First-principles data

With rev-vdW-DF2, we obtain for the reaction (CH3)2NNH2* → CH3N(CH2)NH2* + H* on Rh(111) precovered with 6.0 Cl per nm² (1.01 nm² cell) (remark: this method missed its lab check on clean surfaces' barriers) an activation barrier from the adsorbed reactant of 0.66 eV and an energy of the transition state less that on the clean surface, both relative to the gas of 0.15 eV.

With r2SCAN meta-GGA, we obtain for substitutional lanthanum on an niobium site in a-NbN (mean over sites) (remark: not checked against measurements; a learned potential made the glass) a substitution energy (against bulk La and bulk Nb) of 0.96 eV.